a-InGaZnO4 model prepared by cooling at 3 K/ps, O vacancy (charge +1; the missing O was bonded to 1 In, 1 Ga and 1 Zn; nearest metals In at 1.8 Å, Ga at 2.2 Å, Zn at 2.2 Å, Zn at 2.8 Å and Ga at 3.0 Å) / LAK on r2SCAN geometries (remark: not checked against measurements; a learned potential made the glass; it may ionize in a larger cell; this form is never the stable one in HSE06) / overall ESR hyperfine broadening from In, Ga and H nuclei (standard deviation σ): 307.5 mT / rms width of the whole ESR spectrum from In, Ga and H hyperfine coupling with the dominant nucleus omitted: 19.3 mT / participation ratio P of the spin distribution (~170-atom cell, whole cell = 1): 0.063